First-principles data

PBEsol + Landauer transport gives Co occupying Ni sites at a symmetric tilt boundary in CsCl-type NiAl (Σ = 5, boundary plane (210), tilt axis [001]) (5.45 solute atoms per nm²) (remark: the same calculation in r2SCAN missed its lab check on pure metals' clean boundaries; the solute hardly binds there; the solute's site lies off the boundary plane; what a magnetic solute adds depends strongly on the functional; the functionals differ on the solute's moment; may not be converged; its magnetic state is unsure) a Δγ_GB (specific resistance change from the clean GB) of 0.236 fΩ m², an area-normalized resistance of 1.02 fΩ m², a mean reflection coefficient for electrons of 51.0 % and a specific Landauer conductance (per unit area) of 0.5006 ×10¹⁵ S/m².